Calculated properties

r2SCAN gives Cu5ZnGaAl2 (#36) a V_zz at the Zn nucleus of 1.80 ×10²¹ V/m², an asymmetry parameter η of the Zn EFG tensor of 0.65, a Zn NQCC (absolute value) of 5.32 MHz, a maximum zinc nuclear quadrupole resonance (NQR) frequency of 1.49 MHz, a V_zz at the Ga nucleus of -7.86 ×10²¹ V/m² and an asymmetry parameter η of the Ga EFG tensor of 0.08.
r2SCAN+U predicts that Sr2UAmO6 (#14) has a V_zz at the Sr nucleus of -6.01 ×10²¹ V/m², an asymmetry parameter η of the Sr EFG tensor of 0.52, a Sr NQCC (absolute value) of 44.3 MHz and a maximum strontium nuclear quadrupole resonance (NQR) frequency of 7.23 MHz.
r2SCAN predicts that palmierite-type Ba3Nb2O8 (R-3m) has a V_zz at the Nb nucleus of -0.59 ×10²¹ V/m², an asymmetry parameter η of the Nb EFG tensor of 0.00, a Nb NQCC (absolute value) of 4.59 MHz and a maximum niobium nuclear quadrupole resonance (NQR) frequency of 0.765 MHz.
r2SCAN gives TlZnBe3F9 (#188) a V_zz at the Tl nucleus of 7.14 ×10²¹ V/m², an asymmetry parameter η of the Tl EFG tensor of 0.00, a V_zz at the Zn nucleus of -0.22 ×10²¹ V/m², an asymmetry parameter η of the Zn EFG tensor of 0.00, a Zn NQCC (absolute value) of 0.639 MHz and a maximum zinc nuclear quadrupole resonance (NQR) frequency of 0.192 MHz.
r2SCAN predicts that GaHf5S8 (#12) has a V_zz at the Ga nucleus of -6.31 ×10²¹ V/m², an asymmetry parameter η of the Ga EFG tensor of 0.20, a Ga NQCC (absolute value) of 26.1 MHz and a maximum gallium nuclear quadrupole resonance (NQR) frequency of 13.1 MHz.
r2SCAN+rVV10 predicts that NaAgIn2S4 (#82) has a V_zz at the Na nucleus of 0.60 ×10²¹ V/m², an asymmetry parameter η of the Na EFG tensor of 0.00, a Na NQCC (absolute value) of 1.51 MHz, a maximum sodium nuclear quadrupole resonance (NQR) frequency of 0.754 MHz, a V_zz at the Ag nucleus of 5.38 ×10²¹ V/m² and an asymmetry parameter η of the Ag EFG tensor of 0.00.
r2SCAN gives K3Na2ReO6 (#12) a V_zz at the Na nucleus of 1.13 ×10²¹ V/m², an asymmetry parameter η of the Na EFG tensor of 0.18, a Na NQCC (absolute value) of 2.84 MHz, a maximum sodium nuclear quadrupole resonance (NQR) frequency of 1.43 MHz, a V_zz at the Re nucleus of 1.82 ×10²¹ V/m² and an asymmetry parameter η of the Re EFG tensor of 0.11.
r2SCAN predicts that Cs3KCd2F9 (#164) has a V_zz at the K nucleus of -1.40 ×10²¹ V/m², an asymmetry parameter η of the K EFG tensor of 0.00, a K NQCC (absolute value) of 2.04 MHz, a maximum potassium nuclear quadrupole resonance (NQR) frequency of 1.02 MHz, a V_zz at the Cd nucleus of 1.44 ×10²¹ V/m² and an asymmetry parameter η of the Cd EFG tensor of 0.00.
r2SCAN gives FeNiPt2 (#123) a V_zz at the Fe nucleus of -2.46 ×10²¹ V/m², an asymmetry parameter η of the Fe EFG tensor of 0.00, a V_zz at the Ni nucleus of 1.02 ×10²¹ V/m², an asymmetry parameter η of the Ni EFG tensor of 0.00, a Ni NQCC (absolute value) of 4.00 MHz and a maximum nickel nuclear quadrupole resonance (NQR) frequency of 2.00 MHz.
r2SCAN predicts that La3NiCu3 (#12) has a V_zz at the Ni nucleus of -5.61 ×10²¹ V/m², an asymmetry parameter η of the Ni EFG tensor of 0.89, a Ni NQCC (absolute value) of 22.0 MHz and a maximum nickel nuclear quadrupole resonance (NQR) frequency of 12.3 MHz.
r2SCAN predicts that LiAg3O2 (#72) has a V_zz at the Li nucleus of -0.186 ×10²¹ V/m², an asymmetry parameter η of the Li EFG tensor of 0.27, a Li NQCC (absolute value) of 0.180 MHz, a maximum lithium nuclear quadrupole resonance (NQR) frequency of 0.091 MHz, a V_zz at the O nucleus of 2.20 ×10²¹ V/m² and an asymmetry parameter η of the O EFG tensor of 0.20.
r2SCAN predicts that Cr4GeC2S (#187) has a V_zz at the Ge nucleus of -19.1 ×10²¹ V/m², an asymmetry parameter η of the Ge EFG tensor of 0.00, a Ge NQCC (absolute value) of 90.6 MHz, a maximum germanium nuclear quadrupole resonance (NQR) frequency of 15.1 MHz, a V_zz at the C nucleus of 0.18 ×10²¹ V/m² and an asymmetry parameter η of the C EFG tensor of 0.00.